First-principles data

According to hybrid DFT (HSE06), silicon interstitial migration in zinc-blende ZnS (charge state +4) (remark: In r2SCAN a form with the displaced host atom further from the guest, or the host further rearranged, lies up to 0.5 eV below the lowest compact form; this method missed its lab check) has a migration barrier (in all three dimensions) of 2.35 eV. According to DFT (r2SCAN), a neutral Ir vacancy in Ir3Sn7 (Im-3m) (Ir-rich) has a unrelaxed formation energy of 2.80 eV and a change of net moment of 0.0 μB. At the r2SCAN+U+rVV10 level, CsMoH2Br8 (P-1) shows a computed least direct gap of 0.49 eV. At the r2SCAN with HSE06 band edges level, Na_Rb in RbNaZn₂P₂ (P-3m1) (in the growth environment that most promotes this defect) shows a formation energy with Fermi level at valence band top (charge 0) of 0.27 eV. At the r2SCAN with HSE06 band edges level, Hᵢ in cubic antiperovskite Na₃OCl shows a transition level above valence band (+1/-1) of 3.13 eV and a transition level below conduction band (+1/-1) of 0.46 eV. At the r2SCAN+rVV10 with HSE06 band edges level, V_Hg in MgHgSe₂ (Cm) (Wyckoff site 2a, (x, y, z) = (0.75, 0, 0.24), atomic chemical potentials minimizing the defect formation energy) shows a formation energy with Fermi level at valence band top (charge -2) of 3.28 eV. According to DFT (r2SCAN), a CaYPd₄In₂(0001) slab (P-6m2) (top layer a half layer of Ca, then Pd) has an outer atoms move out from slab middle (Ca) of -0.18 Å. At the r2SCAN with HSE06 band edges level, N_O in spodumene (LiAlSi₂O₆) (at (0.11, 0.42, 0.14), Wyckoff 8f, defect E_form minimized over allowed chemical potentials) (remark: further charges may be stable) shows a formation energy with Fermi level at valence band top (charge 0) of 2.63 eV and a formation energy with Fermi level at valence band top (charge -1) of 5.46 eV. At the DFT (r2SCAN) level, a dilute Pt impurity in L12 MnNi₃ (remark: it replaces Ni) shows a heat of solution at saturation of 0.25 eV, a change of volume of 6.1 Å³ per solute atom and a solute moment of 0.2 μB. At the r2SCAN+rVV10 with HSE06 band edges level, N on O's site in Rb5LiO2Te (P4/mmm) shows a unpaired electrons (charge +1) of 2 and a unpaired electrons (charge 0) of 1. According to hybrid DFT (HSE06), In on Cd's site in CdGa4As4Se (R3m) has a transition level above valence band (+1/0) of 1.11 eV and a transition level below conduction band (+1/0) of 0.00 eV. According to DFT (r2SCAN), an YNb₃S₆(10-11) slab (P6₃/mcm) (top layer S, then S, Nb and S) has a work function of 4.6 eV. At the hybrid DFT (HSE06) level, the (10-14) surface of rhombohedral LaAlO3 (R-3c) (ending in O over LaAlO, from the bulk band edges) shows an electron affinity of 2.2 eV. At the DFT (r2SCAN) level, a 2H-AgInO₂(11-20) slab (top layer AgInO₂, then AgInO₂, from the bulk band edges) shows an electron affinity of 4.5 eV. At the r2SCAN+rVV10 with HSE06 band edges level, V_Te in kesterite Ag₂ZnSnTe₄ (in the growth environment that most promotes this defect) (remark: further charges may be stable) shows a formation energy with Fermi level in mid gap of 1.65 eV. According to hybrid DFT (HSE06), the (010) surface of Cs2Au2SnS4 (Fddd) (ending in 2 S over Cs2Au2Sn, from the bulk band edges) has an ionization energy of 6.1 eV.